DFT results

We ran LDA on NbRhSn (F-43m) and found that its computed min. direct gap is 0.878 eV.

When orthorhombic TiTaGe2 (Pmmm) is calculated with PET-OMat-S (machine-learned potential), the frequency of the lowest Γ-point optical mode (negative values denote imaginary frequencies) is -37.72 cm-1.

We ran HSE06 on tetragonal tantalum diantimonide (TaSb2) (P4/nmm) (lattice parameters set to HfSb2 values) and found that its N(E) within ~0.2 eV of EF is 0.489 states/eV per atom.

When Sb3GaP4 (P3m1) is calculated with MACE-MPA-0 (machine-learned potential), the V/N is 29.8 Å³ per atom.

We ran GFN1-xTB (tight binding) on tetragonal Si5C (I-4m2) and found that its V/N is 17.9 Å³ per atom.

When ScTiZr6Cu4 (I4mm) (+2.4% biaxial strain in the (001) plane, other dimensions held) is calculated with PBEsol, the N(E) within ~0.4 eV of EF is 0.795 states/eV per atom, the strain energy per atom is 15.34 meV/atom and the mean in-plane stress (negative in compression) is 5.399 GPa.

When cubic Tl3OI (Pm-3m) is calculated with r²SCAN, the V/N is 30.2 Å³ per atom.

We ran MACE-MPA-0 (machine-learned potential) on rhombohedral Lu6TaO12 (R-3) and found that its compression modulus is 156 GPa.

When orthorhombic MgHg2Te3 (Imm2) is calculated with r²SCAN, the formation energy is -0.47 eV/atom.

When InAl4P5 (Cm) is calculated with HSE06, the compression modulus is 86 GPa.

When orthorhombic Zr3Co (Cmcm) (applied [010]–[001] shear of +1.5%) is calculated with EAM (force field) (remark: doubtful: it relaxed to a cell whose proportions differ from the given one's by over 8%), the strain energy per atom is 0.697 meV/atom and the tangential stress is 0.763 GPa.

We ran r²SCAN+D3(BJ) on Mg3Ga3Si2TaO14 (P321) (remark: without LO-TO splitting) and found that its highest phonon wavenumber at q = 0 (without LO–TO splitting) is 1024 cm-1.